First-principles data

Task: estimate the r²SCAN result for calcium tungstate in P2/c ((100) in-plane biaxial strain of -1.6%).
Answer: calculated E_gap 3.87 eV